Calculated properties

| compound | space group | case | method | remark | result |
|---|---|---|---|---|---|
| diamond cubic Si | - | complex formed by substitutional Zn and Cr at an interstitial site, charge +1, spin 3/2, about C3v symmetry, nucleus: Si with 4 Si at 2.36 to 2.40 Å and 1 Cr at 2.87 Å, 2.87 Å from the atom with the most spin, mean of 3 alike | r²SCAN on HSE06 geometries | may be spin-contaminated; the isotropic part lacks core polarization | ²⁹Si isotropic hyperfine coupling constant -1.37 MHz; ²⁹Si anisotropic hyperfine parameter b (with A∥ = a + 2b) -1.58 MHz |
| homogeneous gas reaction SiH₂I₂ + SiF₂ → SiH₂ISiF₂I (bond insertion) | - | - | PBE0-D3(BJ)//ωB97X-D3(BJ) | - | ΔH$_{r}$(T = 298 K) -146.2 kJ/mol |
| zinc-blende ZnSe | F-43m | Al on Zn's site next to N on Se's site, charge 0, C3v symmetry, local vibrational mode: the 2nd highest of 4, 2-fold degenerate | HSE06 at r²SCAN's lattice | - | harmonic frequency calculated in the 64-atom host supercell with one k-point 492 cm⁻¹ |
| gaseous AlCl2(OSiH3) | - | name: dichloro(siloxo)aluminium | G0W0@ωB97X-D3(BJ)//ωB97X-D3(BJ) | not checked against measurements | binding energy of occupied level 8, counted from the highest, with levels of like energy grouped 14.8 eV; binding energy of occupied level 9, counted from the highest, with levels of like energy grouped 16.1 eV; binding energy of occupied level 10, counted from the highest, with levels of like energy grouped 19.1 eV; binding energy of occupied level 11, counted from the highest, with levels of like energy grouped 25.4 eV; binding energy of occupied level 12, counted from the highest, with levels of like energy grouped 30.7 eV |
| a 4-atom W cluster on α-cristobalite SiO2(101) with 4.9 Si-H per nm² | - | lowest form found, unreacted with the surface | PBEsol | the same calculation in r2SCAN+rVV10 missed its lab check; rests on an intact structure that is metastable against reacting with the surface | −E$_{form}$ per atom of the adsorbed cluster, relative to isolated adatoms (positive = stable) 4.08 eV; energy per atom relative to the bulk metal 4.56 eV; energy released per atom on forming the adsorbed cluster from free gas-phase atoms (positive if exothermic) 4.59 eV |
| clean Ru(0001) surface | - | band of the W-F stretch of F bonded to W (one mode per cell) at the reacting site after the step WF6 → WF5* + F*, simulation cell of 1.0 nm² | PBEsol | the product may have lower forms | mean bond distance of the stretching bonds 1.849 Å |
| SiH$_{3}$SiH$_{2}$SiH$_{2}$(ads) → SiH$_{2}$SiH$_{2}$(ads) + SiH$_{3}$(ads) on ScSi(010) (Sc/Si termination, cell axes c < a < b) | - | - | harmonic transition-state theory on rev-vdW-DF2 | this method missed its lab check on barriers | log10 of the reverse rate coefficient in s⁻¹ per surface site at 300 °C, for unit coverages of the reacting species 4.1 |
| AB-type thermal ALD process for Rh on Rh(100) (A = Rh(C$_{2}$H$_{4}$)$_{2}$(acac), B = O$_{3}$) | - | doses: 10 Pa for 2 s then 100 Pa for 10 s, with 5 s purges, acac: acetylacetonate | a mean-field microkinetic model on optB88-vdW//rev-vdW-DF2 (worse than guessing on published processes) | this model missed its lab check; the model has no sink for the precursor's carbon, so any that stays limits growth; no sign that the precursor is stable; saturation is unsure, as dense layers rebuild the surface | top of the ALD temperature window over a 50 to 400 °C sweep 400 °C |
| cubic AlSb | - | B at an interstitial site | DD-RSH-CAM | a charge may not be stable; a lower state may be missing; a further charge may be stable; this method missed its lab check | lowest stable charge state q -2 e |
| gaseous MgCp2(OH2) | - | name: aquabis(cyclopentadienyl)magnesium | G0W0@ωB97X-D3(BJ)//ωB97X-D3(BJ) | not checked against measurements | binding energy of occupied level 2, counted from the highest, with levels of like energy grouped 7.9 eV; binding energy of occupied level 3, counted from the highest, with levels of like energy grouped 8.5 eV; binding energy of occupied level 4, counted from the highest, with levels of like energy grouped 12.6 eV; binding energy of occupied level 5, counted from the highest, with levels of like energy grouped 12.8 eV; binding energy of occupied level 6, counted from the highest, with levels of like energy grouped 13.2 eV; binding energy of occupied level 7, counted from the highest, with levels of like energy grouped 13.4 eV |
| Cu_Si at the Σ3 (112)[1-10] STGB in fluorite-structured CoSi$_{2}$ | - | solute swapped for a Si atom 1.3 Å from the plane of the boundary, one per 1.04 nm² of boundary area | r²SCAN | not checked against measurements | impurity segregation energy with respect to a substitutional lattice site in bulk CoSi$_{2}$ (negative if bound) -1.20 eV |
| Co adatom on Mo(211) | - | - | transition-state theory on r²SCAN+rVV10 | this method missed its lab check on barriers; functionals disagree on its spin; the slab's magnetism may be an artefact; the prefactor is assumed, and may be tenfold off | adatom-surface atom exchange rate per path at 25 °C 2.7e-15 s⁻¹; adatom-surface atom exchange rate per path at 100 °C 6.8e-10 s⁻¹; adatom-surface atom exchange rate per path at 250 °C 0.0010 s⁻¹; adatom-surface atom exchange rate per path at 400 °C 2.7 s⁻¹ |
| a-GaZnO (Ga:Zn = 2:1) | - | Zn atom (neighbours O at 1.86, 1.88 and 1.91 Å; nearest metal Ga at 3.10 Å; 2.3 Å from the defect) at an O vacancy (charge +1; the missing O was bonded to 2 Ga and 1 Zn; nearest metals Ga at 1.7 Å, Zn at 2.3 Å, Ga at 3.1 Å, Ga at 3.3 Å and Ga at 3.4 Å) | r²SCAN | not checked against measurements; a learned potential made the glass; it may ionize in a larger cell; the isotropic part lacks core polarization; this form is never the stable one in HSE06 | Fermi contact term a$_{iso}$ for ⁶⁷Zn 13.0 MHz; principal value of A(⁶⁷Zn) with the smallest magnitude 10.9 MHz; ⁶⁷Zn HFC tensor principal value of intermediate magnitude 12.1 MHz; principal ⁶⁷Zn HFCC (largest in magnitude) 15.9 MHz |
| gaseous ScCl2(OtBu) | - | name: (tert-butoxo)dichloroscandium | binary-encounter-Bethe (BEB) theory on Hartree-Fock orbitals with an ωB97M-V threshold | not checked against measurements | Maxwell-averaged electron ionisation rate coefficient ⟨σv⟩ at T$_{e}$ = 2 eV 2.8e-16 m³/s; Maxwell-averaged electron ionisation rate coefficient ⟨σv⟩ at T$_{e}$ = 3 eV 3e-15 m³/s; Maxwell-averaged electron ionisation rate coefficient ⟨σv⟩ at T$_{e}$ = 5 eV 2.3e-14 m³/s; Maxwell-averaged electron ionisation rate coefficient ⟨σv⟩ at T$_{e}$ = 10 eV 1.3e-13 m³/s |
| amorphous In-Ga oxide (In:Ga = 2:1) | - | Ga atom (bonded to 5 O; to 4 O without the defect; 3.77 Å from the defect) at interstitial H (charge -1; as H on metal; nearest metals Ga at 1.5 Å, In at 2.5 Å, Ga at 2.6 Å, Ga at 3.1 Å and In at 3.4 Å) | LAK on r²SCAN geometries | such values missed their lab check; a learned potential made the glass; usually not the lowest form at this charge; includes a lasting rearrangement of the glass | NQCC C_Q for Ga-71 18.8 MHz |
| amorphous oxide with a metal composition of In:Ga:Zn = 2:3:1 | - | O atom (bonded to 2 Ga; 1.59 Å from the defect) at interstitial H (charge +1; as a hydroxyl; nearest metals Ga at 2.5 Å, In at 2.6 Å, Zn at 2.7 Å, In at 2.8 Å and Ga at 2.8 Å) | LAK on r²SCAN geometries | such values missed their lab check; a learned potential made the glass | C_Q(¹⁷O) 3.59 MHz |